DFT results

Task: estimate the r2SCAN+rVV10 result for the band of the N-C stretch of CH3 bonded to N (mixed with the torsion of OH bonded to Si; C-C stretch of CH3 bonded to C; the lower in wavenumber of 2 such; one mode per cell) at the reacting site after the step O-H* + Hf(NEtMe)4 → O-Hf(NEtMe)3* + HNEtMe on alpha-cristobalite SiO₂ (101) surface carrying 4.9 × 10¹⁴ single silanols/cm² (cell covering 1.6 square nanometres) (remark: not checked against measurements; the product may have lower forms).
Answer: IR intensity per cell with the field normal to the surface 3.7 km/mol